Simulation summary

At the DFT-PBEsol level, ordered NbW0.75Mo0.25 (Pm) (-3% (001) biaxial strain) shows a calculated energy band gap of 0.00 eV.
At the HSE06@PBE level, CsSr2AsCl2 (P-6m2) (under +2.25% shear between [0001] and [1-100]) shows a calculated energy band gap of 1.17 eV.
According to optB86b-vdW, BaSrTi2O6 (I4mm) has a calculated energy band gap of 1.80 eV. Experiment gives Ba0.5Sr0.5TiO3 (alloy, Pm-3m) an optical gap of 3.96 eV (film).
According to DFT-PBE, K2AgFeF6 (Fm-3m) (+2% uniaxial deformation along [111], cell otherwise fixed) (remark: not the ground state; doubtful) has a calculated energy band gap of 0.66 eV.